Simulation summary

crystal, space group, method, calculated band gap [eV]
In3SbSe6, "P21/m, monoclinic", HSE06 hybrid DFT, 1.1